Calculated properties

formula, symmetry, system, functional, remark, result
surface step CH2CHCHCO* + O* → CHCHCHCO* + OH* on the (111) face of rhodium, -, -, harmonic transition-state theory on rev-vdW-DF2, this method missed its lab check on barriers, "log10(kf/s⁻¹) at 200 °C, per site at unit coverages -1.8; log10(kf/s⁻¹) at 300 °C, per site at unit coverages 0.8; log10(kf/s⁻¹) at 400 °C, per site at unit coverages 2.6; log10 of the backward rate constant in site⁻¹ s⁻¹ at 300 °C and unit coverages 2.6"
TiN(332) slab, Fm-3m, "unreconstructed, vicinal to N-terminated (111), most stable step-edge termination (PBEsol, mid-range chemical potentials), lowest-coordinated atom 3-fold N, deficit of 0.67 N atoms per period relative to bulk plus terraces", GGA-PBEsol, not checked against measurements, specific surface energy (chemical potentials midway between the pure elements' limits) 3.52 J m⁻²
C_Si at the (011) twin boundary in C54 TiSi2, -, "one solute per 1.13 nm² of boundary, lattice parameters ordered a < b < c", GGA-PBEsol, not checked against measurements, impurity segregation energy at the most favourable site with respect to a substitutional lattice site in bulk TiSi2 (negative = exothermic) -0.78 eV
pristine Ru(0001), -, "(1-ethyl-1,4-cyclohexadiene)(ethylbenzene)ruthenium adsorbed on a full inhibitor layer of butanal (bound by butanal → C4H7O* + ½ H2; 3.8 per nm²), less one molecule per cell,, 1.57 nm² surface unit cell", rev-vdW-DF2//r2SCAN+rVV10, not checked against measurements, E_ads of the molecule (negative = bound) -0.77 eV
N-terminated rock-salt TiN(111) / C11b MoSi2(110) junction, -, "stacking from bottom to top, 7:3 coincidence cell, strain ≤ 0.6%, close-packed rows rotated by 19° from one crystal to the next", LAK + Landauer transport, "the same calculation in r2SCAN missed its lab check on sharp joins of pure metals; an idealized interface; sensitive to the cell, as the crystal has few channels", "specific resistance 13.8 fΩ m²; average electron backscattering probability at the interface for incidence from the lower TiN 96.0 %; mean reflection probability, electrons incident from upper MoSi2 49.8 %; Landauer conductance per unit area 0.05275 ×10¹⁵ S/m²"
an isolated pair of neutral Cd and Hf atoms, -, "lowest electronic state found, relative to the separate atoms", scalar-relativistic r2SCAN, "not checked against measurements; lacks spin-orbit coupling, which matters here", energy relative to the separated atoms at R = 1.8 Å 9.720 eV; energy relative to the separated atoms at R = 2 Å 4.438 eV; energy relative to the separated atoms at R = 2.2 Å 1.862 eV; energy relative to the separated atoms at R = 2.4 Å 0.518 eV; energy relative to the separated atoms at R = 2.6 Å -0.090 eV; energy relative to the separated atoms at R = 2.8 Å -0.323 eV
"methylated a-SiO2 slab modeling SiOCH, bearing 2.8 Si-CH3 groups and 1.4 OH groups per nm²", -, "reaction OH* + MeSH → SMe* + H2O (MeSH = methanethiol), 1.45 nm² surface unit cell", r2SCAN+rVV10, this method missed its lab check on barriers; one patch of a glass that a learned potential made; the slab may have a lower form, energy barrier with respect to the adsorbed state 1.60 eV; transition-state energy relative to the separated reactants 1.05 eV
InGaZnO4 in the amorphous state, -, "O atom (bonded to 1 In, 1 Ga and 1 Zn; to 2 In, 1 Ga and 1 Zn without the defect; 2.54 Å from the defect) at an O vacancy holding one H (charge -1; as H on metal; the missing O was bonded to 3 In and 1 Zn; nearest metals Zn at 1.6 Å, In at 2.0 Å, In at 2.3 Å, In at 2.5 Å and Ga at 3.6 Å)", HSE06 on r2SCAN geometries, "such values missed their lab check; a learned potential made the glass; metals trap two of the electrons, and in HSE06 such forms are almost never as stable as charge +1", ¹⁷O quadrupole coupling C_Q (eQV_zz/h) 4.87 MHz
"H2O adsorbed on bare NiSi(010), in the setting Pnma, whose b is the shortest axis", -, "coverage 0.89 per nm², intact", vdW-DF2, "not checked against measurements; the thin slab distorts; the surface is metastable, as it has a lower form", "E_slab+ads − E_slab − E_ads,free -0.28 eV"
P21/c HfO2 with 12.5% of the cations replaced by Ga and 12.5% by Nb, -, "fully relaxed Hf24Ga4Nb4O64 supercell, one special quasi-random structure", r2SCAN+rVV10, -, mean Z* of Ga 3.61 e; mean Z* of Hf 5.19 e; mean Z* of Nb 6.11 e; mean Z* of O -2.55 e
α-Al2O3, R-3c, "Si on Al's site next to a vacancy of Al, charge -1, spin 1/2, about C1 symmetry, nucleus: O with 3 Al at 1.87 to 1.99 Å, with the most spin", r2SCAN on HSE06 geometries, in a test radical the isotropic part was over 25% off the all-electron value, isotropic ¹⁷O HFCC -92.3 MHz; A_dip(¹⁷O) (A∥ = A_iso + 2A_dip) -110 MHz
cubic AlSb, -, "Al-site As (AsAl), charge-neutral", GGA-PBEsol, "from a small supercell, whose images affect the defect strongly", on-site spring constant k_min of arsenic in the most compliant direction 6.9 eV/Å²; intermediate principal value of the onsite force-constant tensor Φii of the arsenic atom 7.1 eV/Å²; on-site force constant of As along the stiffest direction 7.3 eV/Å²
cubic BAs, -, As-site O (OAs), HSE06, this method missed its lab check, (+/0) defect level above the top of the valence band 0.45 eV; (+/0) defect level below the bottom of the conduction band 1.38 eV; (0/−) defect level above the top of the valence band 1.14 eV; (0/−) defect level below the bottom of the conduction band 0.69 eV
gas-phase reaction MoOCl4 + SiH3OH → MoO(OSiH3)Cl3 + HCl, -, "second reactant: a molecular model of a lone silanol, in its smallest model; surface modeled: silica", ωB97X-D3(BJ), -, entropy change of the reaction at 298 K and 1 bar -9.1 J/(mol K); zero-point energy correction to the reaction enthalpy -7.8 kJ/mol
amorphous HfO2 film surface with an areal OH density of 6.7/nm², -, "dichlorobis(cyclopentadienyl)hafnium adsorbed on a full inhibitor layer of butanethiol (bound by BuSH + OH* → C4H9S* + H2O; 3.3 per nm²), 1.19 nm² surface unit cell", transition-state theory on rev-vdW-DF2//r2SCAN+rVV10, not checked against measurements; one patch of a glass that a learned potential made; with estimated vibrations, activation energy of non-dissociative desorption at 250 °C (Arrhenius) 0.63 eV; log10 of the rate constant for non-dissociative desorption in s⁻¹ at 150 °C 10.2; log10 of the rate constant for non-dissociative desorption in s⁻¹ at 250 °C 11.6; log10 of the rate constant for non-dissociative desorption in s⁻¹ at 350 °C 12.6
Mg, I4/mmm, r2SCAN structure, LAK, in the main functional it relaxed into a higher symmetry; the lattice has imaginary phonons at 295 K in one or more functionals, mean Fermi velocity vF 13.1 ×10⁵ m/s
tetragonal BaTiO3, -, Ba-site Ge (GeBa), G₀W₀@r2SCAN + r2SCAN relaxation energies, the perfect host is probably unstable at 0 K; a charge may not be stable; the host's gap is unsure; not converged with the cell's size; not checked against measurements, (2+/+) defect level above the top of the valence band 1.40 eV; (+/0) defect level above the top of the valence band 1.48 eV
gas-phase dissociative ionization e⁻ + SnCpCl3 → SnCl3 + Cp⁺ + 2 e⁻, -, -, B2GP-PLYP-D3(BJ)//ωB97X-D3(BJ), not checked against measurements, 0 K thermochemical threshold energy 10.51 eV
polar orthorhombic Hf0.5Zr0.5O2 (space group Pca2_1) with 6.25% of the cations replaced by Sc and 3.12% of the anions replaced by F, -, "0 GPa, one Hf15Zr15Sc2O62F2 quasirandom supercell, lowest of the unconstrained ferroelectric switching paths found, 32 formula units", HSE06 on r2SCAN+rVV10 geometries, not checked against measurements, ΔEsw (switching barrier) 59.8 meV per formula unit
Ti_6 cluster on bare TaN(100) with a distorted cubic structure of the substrate, -, "best structure from the search, no reaction with the substrate", r2SCAN+rVV10, "this method missed its lab check; a larger cell may hold a lower, longer shape; rests on an intact structure that is metastable against reacting with the surface; the slab's magnetism may be an artefact; a soft, vacancy-free slab, unlike the real crystal", "energy per atom to break the cluster up completely into isolated adatoms on the surface 1.14 eV; dissociation energy for loss of one atom as an isolated adatom 1.88 eV; ΔE per atom relative to bulk metal 0.28 eV; Eb/n relative to isolated gas-phase atoms (positive = bound) 4.59 eV; fragmentation energy, N → 4 + 2 atoms, both fragments adsorbed 1.88 eV; fragmentation energy, N → 3 + 3 atoms, both fragments adsorbed 2.88 eV"
single Ir adatom on a free-standing pristine 1T-PtSe2 monolayer, -, transition state for permeation through the layer, r2SCAN+rVV10, -, normal distance to the central plane of the 2D layer 0.50 angstrom; atoms-in-molecules (AIM) charge on Ir 0.21 e; Ir magnetic moment (Hirshfeld) 0.34 μ_B; total magnetisation 1 μ_B; nearest-neighbour Ir–Se distance 2.31 angstrom; nearest-neighbour Ir–Pt distance 2.60 angstrom
V2AlC MAX phase, P63/mmc, -, r2SCAN + SOC, not checked against measurements, spin-summed Fermi surface area 26.3 Å⁻²; mean Fermi velocity vF 3.95 ×10⁵ m/s; DOS at EF 0.627 states/(eV atom)
c-Si, -, "pair made of a N substitutional and a Ge substitutional (NSi–GeSi), charge 0, C3v symmetry, local vibrational mode: the only one, 2-fold degenerate", r²SCAN, -, change in harmonic vibrational frequency on ¹⁵N labelling of the ¹⁴N atom of the defect -17.2 1/cm
β′-MgAg, -, -, RPBE, not checked against measurements, spin-summed Fermi surface area 32.2 Å⁻²; mean Fermi velocity vF 13.3 ×10⁵ m/s; DOS at EF 0.299 states/(eV atom)
gas-phase electron-impact dissociative ionization e + AlH(OH) → Al(OH)⁺ + H + 2e, -, -, r2SCAN-D4//ωB97X-D3(BJ), not checked against measurements, 0 K thermochemical threshold energy 10.42 eV
reaction of HF2⁻ with the SiGe oxide model cluster GeF3-OSiH3 in water that breaks the Ge–O bond, -, "associative pathway, 3 additional explicit waters, etchant concentration 1 mol/L", LC-ωPBE-D3(BJ)/SMD//B3LYP-D4, this method missed its lab check, "complexation free energy at 25 °C (reactant complex minus separated reactants) 35.6 kJ/mol; relative Gibbs energy of intermediate 1 (adduct, 25 °C, separated reactants = 0) -44.7 kJ/mol; free energy of the Ge–F bond-forming/H-transfer transition state TS2 at 25 °C relative to the reactants at infinite separation -32.8 kJ/mol; ΔG of the second intermediate vs. separated reactants (adduct, 25 °C) -73.5 kJ/mol; Gibbs free energy of the third intermediate (adduct) relative to the separated reactants at 25 °C -78.6 kJ/mol; Gibbs free energy of the fourth transition state (Ge-O bond cleavage) relative to the separated reactants at 25 °C -29.8 kJ/mol"
aqueous cleavage of the Si-N bond of SiH(NH2)2-NHSiH3 (a cluster model of hydrogen-rich nitride or polysilazane) by F⁻, -, "associative pathway, 3 additional explicit waters, etchant concentration 1 mol/L", DLPNO-CCSD(T)/CBS//B3LYP-D4 plus ωB97M-V/SMD solvation, this method missed its lab check; the change with temperature is unreliable; ωB97M-V's Si-N barriers are far below those from measured etch rates, log10(k_Eyring/s⁻¹) per bond at 80 °C with 1 mol/L etchant 0.3
Cu occupying Al sites at the coincidence-lattice interface of Al3Sc(111) against Ti-terminated TiN(111), -, "substituting for Al 3.6 Å from the interface plane, one solute atom per 0.87 nm², matched at 1:4 surface cells, rotated by 0°, TiN strained by -3.4% and -3.4%", r²SCAN, "not checked against measurements; an idealized interface, with no sites tried inside the TiN", "bulk-to-segregation-site energy difference for the solute, substitutional in bulk Al3Sc as reference (negative = exothermic segregation) 0.21 eV"
ZrAl, Cmcm, "vacancy-mediated Al self-diffusion jump, 4.27 Å hop along (0, 0, 1) in fractional coordinates", RPBE, not checked against measurements; not relaxed in its magnetic state; another atom leaves its site on the way, energy barrier Eb 4.45 eV
gaseous 4-NCC6H4NH2, -, name: 4-aminobenzonitrile, ωB97M-V//ωB97X-D3(BJ), more diffuse functions might bind the anion more; the ion is at best metastable, C 2p character of the excess-electron orbital in the relaxed anion 80 %; N 2p character of the excess-electron orbital in the relaxed anion 12 %; excess-electron MO fraction outside the free atoms' occupied AO shells (optimized anion) 5 %; root-mean-square orbital radius r_rms of the excess electron (relaxed anion) 2.5 angstrom
acid attack by aqueous H3O⁺ on the silicon nitride model cluster Si(NH2)F2-N(SiH3)2 with hydrolysis of its Si–N bond, -, "associative pathway, 3 additional explicit waters, etchant concentration 1 mol/L", LC-ωPBE-D3(BJ)/SMD//B3LYP-D4, this method missed its lab check; the change with temperature is unreliable; ωB97M-V's Si-N barriers are far below those from measured etch rates, log10(k_Eyring/s⁻¹) per bond at 80 °C with 1 mol/L etchant 5.6; log10(k_Eyring/s⁻¹) per bond at 160 °C with 1 mol/L etchant 5.1
the reaction Al(CH3)F2* → AlF2* + CH3* on Mo(111), -, -, rev-vdW-DF2, -, "TS Al···C distance (bond cleavage) 2.93 angstrom; modulus of the imaginary harmonic frequency of the transition structure on a rigid slab 305 1/cm; q_ads(TS), net Bader charge -0.67 e; ZPE correction to the forward barrier -0.05 eV"